With DFT-PBEsol, we obtain for In7Te10 (R32) (at 4.5 GPa) an electron effective mass of 0.34 m_e.
Calculations on the lithium hafnium cobalt germanide LiHfCoGe (F-43m, No. 216) with DFT-HSE06 yield an electron effective mass of 0.85 m_e.
With DFT (LDA), we obtain for MgZn3S2TeSe (Pm) an electron effective mass of 0.15 m_e.
With DFT-HSE06, we obtain for Mg3Cd3S4Se2 (P3m1) an electron effective mass of 0.21 m_e.
Calculations on C26H12Se8 (P-1, No. 2) (on the lattice of C26H12S8) with rVV10 yield an electron effective mass of 2.93 m_e.
With DFT-PBEsol, we obtain for Li14P2N6O3 (P-3, No. 147) (-1.2% biaxial strain in the (0001) plane) (remark: doubtful) an electron effective mass of 0.67 m_e.
Calculations on the gold chloride AuCl3 (P21/c, No. 14) (+2% biaxial strain in the (001) plane) with rev-vdW-DF2 yield an electron effective mass of 1.79 m_e.
Calculations on the calcium indium strontium chloride CaIn2SrCl6 (R3, No. 146) with MS2 yield an electron effective mass of 0.83 m_e.
With HSE06+D3(BJ), we obtain for C2H7N3O2 (P-1, No. 2) an electron effective mass of 3.27 m_e.
Calculations on Cd3Zn3SSe5 (P3m1, No. 156) with vdW-DF-cx yield an electron effective mass of 0.08 m_e.
With PBEsol+D3(BJ), we obtain for Ga3BP4 (I-42m, No. 121) an electron effective mass of 0.32 m_e.
Calculations on TiSn3S7Se (R3m, No. 160) (-2% uniaxial strain along [0001]) with WC yield an electron effective mass of 0.68 m_e.